DFT results

rev-vdW-DF2 gives NTe [#187] a computed band gap of 0.00 eV.

HSE06 gives In4SnSb2Se [#121] a computed band gap of 0.19 eV.

LDA predicts that HfTi3C2N2 [R-3m] has a computed band gap of 0.00 eV.

r2SCAN-L predicts that MnTeS2 [#166] (+2% biaxial strain in the (0001) plane, other dimensions held) has a computed band gap of 0.00 eV.

BEEF-vdW predicts that Hf4ZnGaN2 [P-6m2] has a computed band gap of 0.00 eV.

HSE06@PBE gives SrAlGeH [#156] (+2% biaxial strain in the (10-10) plane) a computed band gap of 1.05 eV.

HSE06 gives CoInNi4 [#6] a computed band gap of 0.00 eV.

DD-r2SCANH predicts that AuAgC4P4 [#13] has a computed band gap of 1.92 eV.

vdW-DF-C09 gives Cs8SeSTe2 [#10] a computed band gap of 1.74 eV.

evGW0@r2SCAN gives Y3NbO7 [#63] a computed band gap of 4.93 eV.

M06-SX predicts that In6P3NSb2 [#156] has a computed band gap of 0.00 eV.

HSE06 predicts that GeF2 (germanium(II) fluoride) [#129] has a computed band gap of 4.88 eV.

HSE06 predicts that Zn3Be2S4Se [#119] has a computed band gap of 3.88 eV.

LMBJ predicts that tetragonal SiS2 [I-42d] (+3.6% shear strain between [110] and [001]) has a computed band gap of 4.23 eV.

TPSS predicts that Ge7C [P-43m] (+0.8% biaxial strain in the (111) plane) has a computed band gap of 0.00 eV.

HSE06 gives SnGe6Se3Te4 [R3m] (+1.5% biaxial strain in the (0001) plane) a computed band gap of 0.54 eV.

HSE06+D3(BJ) predicts that C20H12N4NiS8 [P-1] (at 4 GPa) has a computed band gap of 0.00 eV.

RS-DDH predicts that SrMgBi4O8 [Cm] has a computed band gap of 3.46 eV.

optB88-vdW predicts that stannite-type Cu2CdSnTe4 (-2.4% biaxial strain in the (110) plane) has a computed band gap of 0.00 eV.

HSE06 predicts that Au8In2SnPbSb4 [#65] (+3% shear strain between [100] and [010]) has a computed band gap of 0.00 eV.

PBEsol+DMFT predicts that W3Pt2Ni [P4/mmm] has a computed band gap of 0.00 eV.

WC predicts that Fe (elemental iron) [#225] (+0.5% uniaxial strain along [111]) has a computed band gap of 0.00 eV. In experiments on unstrained Fe (phase not stated), the band gap is 0 eV (a metal, no gap).

HSE06 predicts that CdZn6Se7 [#160] (+1.5% biaxial strain in the (0001) plane) has a computed band gap of 1.91 eV.

HSE06 gives YNiSb [#216] a computed band gap of 0.47 eV.